When Hf₂Si in I4/mcm, tetragonal (ideal stoichiometry) is calculated with PBEsol + transition-state theory with r²SCAN vibrations (remark: the same calculation in r2SCAN missed its lab check on diffusion in compounds; a lower path may exist), the Arrhenius activation energy at 300 °C of the net-transport (not tracer) diffusivity of Si (in the basal plane) is 6.13 eV, the log10 of the net-transport (not tracer) diffusivity of Si in cm²/s at 100 °C (in the basal plane) is -82.2, the log10 of the net-transport (not tracer) diffusivity of Si in cm²/s at 300 °C (in the basal plane) is -53.3 and the log10 of the net-transport (not tracer) diffusivity of Si in cm²/s at 400 °C (in the basal plane) is -45.2.
We ran r²SCAN+rVV10//rev-vdW-DF2 on CH₂CHCH₂* dissociation to CH₂CH* + CH₂* on NiSi₂(111)-Si (remark: not checked against measurements) and found that its reaction energy (each species adsorbed separately) is 0.80 eV.
When a chromium dopant on a zirconium site in baddeleyite (ZrO₂) (N↑ − N↓ equivalent to 0 μB at q = +2 and 1 μB at q = +1) is calculated with DFT (r2SCAN) (remark: the same atoms are lower as another defect; the spin is unsure; a lower electronic state was found; such values missed their lab check), the relaxation energy (charge +2, from the geometry of charge +1) is 0.90 eV, the Huang Rhys factor (charge +2, from the geometry of charge +1) is 20, the effective phonon energy (charge +2, along the +2/+1 configuration coordinate) is 38 meV, the relaxation energy (charge +1, from the geometry of charge +2) is 1.03 eV, the Huang Rhys factor (charge +1, from the geometry of charge +2) is 29 and the effective phonon energy (charge +1, along the +2/+1 configuration coordinate) is 29 meV.
We ran r²SCAN+rVV10 on N₂ (one molecule) on hexagonal bilayer SiO₂ (free-standing, no defects) (remark: r2SCAN+rVV10 missed its lab check on the few such cases measured) and found that its energy relative to the free gas (at the transition state for passing through) is 0.68 eV, its adsorption energy (in its physisorption well, negative if bound) is -0.113 eV, its energy relative to the free gas (in its well within the opening) is -0.007 eV, its barrier to pass through the sheet from its physisorption well is 0.80 eV and its barrier from its well within the opening to the highest point of its way through is 0.69 eV.
When Al on Ga's site next to Al on Ga's site in InGaZnO4 in P2/m (Ga and Zn ordered in rows, charge 0, atom: O with 2 Al at 1.83 Å and 1 Zn at 2.02 Å, 1.8 Å from the defect) is calculated with r²SCAN ΔSCF (remark: such values missed their lab check), the core-level O 1s binding-energy shift (relative to the same site in the perfect crystal) is -0.05 eV, the core-level O 1s binding-energy shift (relative to the mean over O's sites in the perfect crystal) is 0.22 eV, the initial-state part of the O 1s shift (relative to the same site in the perfect crystal) is -0.45 eV and the final-state (screening) part of the O 1s shift (relative to the same site in the perfect crystal) is 0.40 eV.
When a surface Ni atom (bonded to 6 Al and 4 Ni, and to Si of the adsorbate; 0.1 Å below the adsorbate-free surface's top heavy atom; one of 2 alike) beside intact adsorbed SiF2 on bare, unpassivated (110) NiAl (at a coverage of 1.08/nm²) is calculated with r²SCAN on r²SCAN+rVV10 geometries, the Bader charge of Ni (ground state) is -1.65 e and the Bader charge of Ni (with the core hole, counting its charge) is -0.87 e.
When O-vacancy defect near the interface of an amorphous HfO₂ film on amorphous InGa₃Zn₂O₈ (0.7 Å into the amorphous InGa3Zn2O8 from interface 1, total charge 0, reaction: the O vacancy + H2 → 2 H on its cations) is calculated with DFT (r2SCAN) (remark: one path at one site in one model; an end point may not be fully relaxed; more than one step, with one saddle converged; not checked against measurements), the forward barrier is 1.41 eV.
We ran ωB97M-V/SMD//B3LYP-D4 with no outer waters on the aqueous equilibrium [Ge(H3SiO4)(OH)3] + H4SiO4 ⇌ [Ge(H3SiO4)2(OH)2] + H2O (ligand, in any protonation state: silicate) (remark: not checked against measurements, and ωB97M-V/SMD's mean absolute error on binding constants is 8.1 log units) and found that its log10 of the equilibrium constant at 25 °C is -0.2 and its standard Gibbs energy of reaction at 25 °C is 1.2 kJ/mol.
We ran DFT (r2SCAN) on a Ga atom (bonded to 4 O; 4.00 Å from the defect) at an O vacancy (charge +2; the missing O was bonded to 1 Ga and 3 Zn; nearest metals Zn at 2.2 Å, Ga at 2.5 Å, Zn at 2.6 Å, Zn at 2.7 Å and Zn at 3.4 Å) in amorphous In-Ga-Zn oxide (In:Ga:Zn = 1:3:6) (remark: not checked against measurements; a learned potential made the glass; without the cell's charged background, about 0.2 eV higher per unit of positive charge; with the core hole its sign may differ) and found that its initial-state Ga 1s binding-energy shift (relative to its element's mean in the defect-free film) is -0.16 eV and its initial-state Ga 1s binding-energy shift (relative to the same atom without the defect) is 0.10 eV.
We ran rev-vdW-DF2 on r²SCAN+rVV10 geometries on one Cu atom on free-standing pristine monolayer h-BN, at 2% biaxial tension (remark: not checked against measurements) and found that its barrier to pass through the sheet from where it lands is 6.31 eV.
When the gas-phase reaction La(dmap)3 → La(dmap)2 + dmap (dmap: 1-dimethylamino-2-propoxo) is calculated with a collision-limit estimate on r²SCAN-D4//PBE0-D3(BJ) (remark: not checked against measurements; the functionals disagree widely), the log10 of an upper bound on the high-pressure rate constant in s⁻¹ (200 °C) is -31.1, the log10 of an upper bound on the high-pressure rate constant in s⁻¹ (300 °C) is -22.0 and the log10 of an upper bound on the high-pressure rate constant in s⁻¹ (400 °C) is -15.6.
When SiHOC(CH3)(CHC(CH3)(O)) adsorbed on Mo(111) is calculated with RPBE//rev-vdW-DF2 (remark: the same calculation in rev-vdW-DF2 missed its lab check), the formation energy (against CH4(g), H2O(g), SiH4(g) and H2(g)) is 3.61 eV.
We ran HSE06-D3//r²SCAN+rVV10 on (3-aminopropyl)triethoxysilane adsorbed on amorphous HfO2 with 6.7 OH per nm² (molecularly adsorbed at 0.42 per nm²) (remark: not checked against measurements; one small patch, and a learned potential made the glass) and found that its adsorption energy (negative if bound) is -2.28 eV.
When La on the Hf sublattice paired with a missing O atom at the 180° ferroelectric domain wall on (110) in polar orthorhombic (Pca2₁) Hf₀.₅Zr₀.₅O₂ (tetragonal pattern flipped across the wall, polar layers lined up, alternating cation planes stacked along c, complex in the +1 charge state occupying (0, 0, 0) and (0.25, -0.25, 0.25) of the nonpolar parent structure, 3-coordinated oxygen site, one complex every 74 Å² of wall) is calculated with PBEsol on r²SCAN+rVV10 geometries (remark: not checked against measurements; the defect changes its form as the wall passes; a layer can be half reversed, so the wall's places are only nominal; uncorrected for its images' field, which can attract the wall), the binding energy to the wall (positive if they attract) is 1.002 eV.
When gaseous ZnEt(NMe2) (name: (dimethylamido)(ethyl)zinc) is calculated with CCSD(T)//ωB97X-D3(BJ) (remark: not checked against measurements; a structure keeps a stray imaginary mode), the adiabatic ionization energy is 7.37 eV.
We ran PBE0-D3(BJ)/SMD//B3LYP-D4 on cleavage of the Si–O bond in Si(CH₃)(OH)₂-OH, a molecular model of low-k organosilicate glass, by aqueous H₃PO₄ (plus 3 explicit H2O, etchant conc. 1 M, proceeding associatively) (remark: this method missed its lab check; the change with temperature is unreliable) and found that its log10 of the Eyring rate per bond in s⁻¹ (80 °C, 1 mol/L of etchant) is 0.7 and its log10 of the Eyring rate per bond in s⁻¹ (160 °C, 1 mol/L of etchant) is 1.0.
We ran PBE0-D3(BJ) on the gas-phase reaction Mg(OMe)2 → MgH(OMe) + HCHO (remark: not checked against measurements; the saddle lies below the separated products) and found that its activation enthalpy at 298 K (one step) is 165.3 kJ/mol and its activation entropy at 298 K and 1 bar (one step) is 18 J/(mol K).
We ran RPBE//rev-vdW-DF2 on the reaction Ir(acac)3* + H* → Ir(acac)2* + Hacac* on Al/Ir-terminated IrAl(110) (Hacac: acetylacetone (enol), acac: acetylacetonate) (remark: this method puts whole depositions too far uphill) and found that its reaction energy (each species adsorbed separately) is -0.42 eV.
We ran harmonic transition-state theory on r²SCAN+rVV10//rev-vdW-DF2 on the reaction Mo(N(CH3)2)2(NH)* + H* → Mo(N(CH3)2)(NH)* + HN(CH3)2* on Mo/N-terminated β-Mo2N(001) (remark: the same calculation in rev-vdW-DF2 missed its lab check on barriers; the saddle is only one stage's, and another may be higher; DFT didn't follow the whole path) and found that its log10 of the forward rate constant in s⁻¹ (200 °C, per site at unit coverages) is -7.5, its log10 of the forward rate constant in s⁻¹ (300 °C, per site at unit coverages) is -3.6, its log10 of the forward rate constant in s⁻¹ (400 °C, per site at unit coverages) is -1.0 and its log10 of the backward rate constant in s⁻¹ (300 °C, per site at unit coverages) is -1.2.
We ran DFT (r2SCAN) on a Ga atom (neighbours O at 1.79, 1.81, 1.88 and 1.98 Å; nearest metal Ga at 2.90 Å; 2.81 Å from the defect) at interstitial H (charge +1; as a hydroxyl; nearest metals Zn at 2.4 Å, Zn at 2.5 Å, In at 2.6 Å, Ga at 2.6 Å and In at 2.7 Å) in amorphous In-Ga-Zn oxide (In:Ga:Zn = 1:3:2) (remark: such values missed their lab check; a learned potential made the glass) and found that its quadrupole coupling C_Q of ⁷¹Ga is 28.0 MHz and its field-gradient asymmetry η is 0.26.
When the production of OH⁻ plus NH₂ by dissociative attachment of a free electron to vapor-phase NH₂OH (parent molecule: hydroxylamine) is calculated with ωB97M-V//ωB97X-D3(BJ) (remark: not checked against measurements), the thermochemical threshold energy at 0 K is 0.97 eV.
When the reaction Rh(EtCp)(cod)* + O* → Rh(cyclo[CCH2CH2CHCHCH2CH2CH])(EtCp)* + OH* on Rh(211) (cod: 1,5-cyclooctadiene) is calculated with harmonic transition-state theory on r²SCAN+rVV10//rev-vdW-DF2 (remark: the same calculation in rev-vdW-DF2 missed its lab check on barriers; the barrier may be far too high, as the path may not begin at the reactant's lowest pose; the slab's lower magnetic state isn't used), the log10 of the forward rate constant in s⁻¹ (200 °C, per site at unit coverages) is 4.5, the log10 of the forward rate constant in s⁻¹ (300 °C, per site at unit coverages) is 5.9, the log10 of the forward rate constant in s⁻¹ (400 °C, per site at unit coverages) is 6.8 and the log10 of the backward rate constant in s⁻¹ (300 °C, per site at unit coverages) is 0.5.
We ran r²SCAN+rVV10//rev-vdW-DF2 on loss of one H atom from adsorbed TaHCl₄ to the surface, forming TaCl₄* and H*, on Al-terminated Al₃Ta(110) (remark: the same calculation in rev-vdW-DF2 missed its lab check) and found that its activation barrier from the adsorbed reactant is 0.32 eV.
We ran r²SCAN+rVV10 on B substituting for Si at the coincidence interface of Si-terminated CoSi2(111) with two sheets of graphene (substituting on the most open Si site, one solute atom per 1.10 nm², matched at 3:7 surface cells, rotated by 10.9°, graphene strained by 0.1% and 0.1%) (remark: not checked against measurements; an idealized interface, with no sites tried inside the graphene) and found that its segregation energy from a substitutional site in bulk CoSi2 (negative if bound) is -0.56 eV.
We ran PBE0-D3(BJ)/SMD//B3LYP-D4 with no outer waters on the aqueous equilibrium [VO2F2]⁻ + HF + H2O ⇌ [VOF3(OH)(H2O)]⁻ (remark: not checked against measurements, and ωB97M-V/SMD's mean absolute error on binding constants is 8.1 log units) and found that its log10 of the equilibrium constant at 25 °C is -2.5.
We ran scalar-relativistic r²SCAN on an isolated system of one neutral oxygen atom and one neutral iridium atom (lowest state found, a positive value means Ir is the positive end of the dipole) and found that its dipole moment (0.2 Å apart) is 0.06 D, its dipole moment (0.25 Å apart) is -0.37 D, its dipole moment (0.3 Å apart) is 0.06 D, its dipole moment (0.35 Å apart) is 0.68 D, its dipole moment (0.4 Å apart) is 0.33 D and its dipole moment (0.45 Å apart) is -0.38 D.
We ran PBEsol on r²SCAN+rVV10 geometries on a freestanding (001)-oriented rutile TiO₂ (P42/mnm) film 10 cation layers thick (double-sided adsorption, 4 H₂O per side per (2×2) cell of 84 Å²) (remark: not checked against measurements; sensitive to the arrangement of H) and found that its magnitude of the difference between its faces' vacuum levels is 0.01 eV.
We ran scalar-relativistic MP2 on an isolated system of one neutral cobalt atom and one neutral rhodium atom (lowest electronic state found, relative to the separated-atom limit) (remark: not checked against measurements) and found that its interaction energy (0.7 Å apart) is 547.3 eV, its interaction energy (0.8 Å apart) is 309.5 eV, its interaction energy (0.9 Å apart) is 181.3 eV, its interaction energy (1 Å apart) is 107.6 eV, its interaction energy (1.1 Å apart) is 63.18 eV and its interaction energy (1.2 Å apart) is 36.11 eV.
We ran hybrid DFT (HSE06) on amorphous indium-silicon oxide with a cation ratio of In:Si = 5:1 (remark: a learned potential made the glass; not checked against measurements) and found that its share of the lowest empty state on In is 45 %, its share of the lowest empty state on Si is 2 % and its share of the lowest empty state on O is 53 %.
We ran transition-state theory on ωB97M-V//PBE0-D3(BJ) on the gas-phase reaction P(NEtMe)3 + H2O → P(NEtMe)2(OH) + HNEtMe (remark: not checked against measurements; the barrier from the reactants' complex may be much higher) and found that its log10 of the rate per molecule in s⁻¹ under 100 Pa of the co-reactant (200 °C) is -13.0, its log10 of the rate per molecule in s⁻¹ under 100 Pa of the co-reactant (300 °C) is -10.4 and its log10 of the rate per molecule in s⁻¹ under 100 Pa of the co-reactant (400 °C) is -8.6.
We ran r²SCAN+rVV10 on vacancy-compensated Si-doped zinc-blende Al₀.₇₅Sc₀.₂₅N (Si on 18.8% and vacancies on 6.25% of cation sites) (zero stress, one Al₂₄Sc₁₂Si₉N₄₈ special quasirandom structure (SQS)) and found that its volume per cation site is 21.76 Å³.
When an isolated system of one neutral strontium atom and one neutral hafnium atom (lowest electronic state found, relative to the separated-atom limit) is calculated with scalar-relativistic PBE0 (remark: not checked against measurements; lacks spin-orbit coupling, which matters here), the interaction energy (1.8 Å apart) is 9.159 eV, the interaction energy (2 Å apart) is 4.312 eV, the interaction energy (2.2 Å apart) is 2.055 eV, the interaction energy (2.4 Å apart) is 0.989 eV, the interaction energy (2.6 Å apart) is 0.273 eV and the interaction energy (2.8 Å apart) is -0.135 eV.